Calculated properties

- CoO2 (space group No. 166): MS-B86bl D(E) averaged from about 0.2 eV below to about 0.2 eV above EF 0.707 states/eV per atom, avg. Fermi velocity vF 1.856 10⁵ m/s, spin polarisation in the vicinity of the Fermi level -92.78 %, max. atomic spin moment ms 0.675 μ_B
- CoFe3Ni4 (space group P4/mmm): r2SCAN D(E) averaged from about 0.2 eV below to about 0.2 eV above EF 0.597 states/eV per atom, spin polarisation in the vicinity of the Fermi level -59.24 %, max. atomic spin moment ms 3.027 μ_B
- CdAuP (space group No. 194): HSE06 D(E) averaged from about 0.2 eV below to about 0.2 eV above EF 0.243 states/eV per atom
- Hf2VS2Se4 (space group No. 8): rev-vdW-DF2 D(E) averaged from about 0.2 eV below to about 0.2 eV above EF 0.484 states/eV per atom, spin polarisation in the vicinity of the Fermi level 79.52 %, max. atomic spin moment ms 1.171 μ_B
- Co2Ga2Ge (space group P-3m1), +1% biaxial strain in the (0001) plane: N12 D(E) averaged from about 0.2 eV below to about 0.2 eV above EF 0.665 states/eV per atom, E(ε) − E(0) 2.377 meV/atom, mean in-plane stress (negative in compression) 3.024 GPa
- Ca2Ni3PdGe2P2 (space group No. 5): PBEsol D(E) averaged from about 0.2 eV below to about 0.2 eV above EF 0.548 states/eV per atom
- CuAg5 (space group No. 65), (001)-plane biaxial strain: +3%, cell clamped out of plane: PBEsol (remark: doubtful: the k-mesh, or the interpolation on it, may be too coarse) D(E) averaged from about 0.2 eV below to about 0.2 eV above EF 0.291 states/eV per atom
- La4Ir3Ge (space group Pmm2), at 3 GPa: r2SCAN D(E) averaged from about 0.2 eV below to about 0.2 eV above EF 0.523 states/eV per atom
- CsLaAs (space group No. 44): r2SCAN D(E) averaged from about 0.2 eV below to about 0.2 eV above EF 0.781 states/eV per atom
- NbRu3 (space group No. 139), uniaxial strain ∥ [001]: -2.4%: r2SCAN+rVV10 D(E) averaged from about 0.2 eV below to about 0.2 eV above EF 1.031 states/eV per atom, avg. Fermi velocity vF 4.575 10⁵ m/s, E(ε) − E(0) 7.191 meV/atom, longitudinal stress in uniaxial tension (+) or compression (−) -5.975 GPa
- Zr4VC3N2 (space group No. 166): MS-B86bl D(E) averaged from about 0.2 eV below to about 0.2 eV above EF 0.246 states/eV per atom
- AgCu4CoSn2 (space group Pmm2), +2% biaxial strain in the (010) plane, other dimensions held: r2SCAN D(E) averaged from about 0.2 eV below to about 0.2 eV above EF 0.485 states/eV per atom, spin polarisation in the vicinity of the Fermi level -45.24 %, max. atomic spin moment ms 1.706 μ_B, E(ε) − E(0) 12.41 meV/atom, mean in-plane stress (negative in compression) 5.207 GPa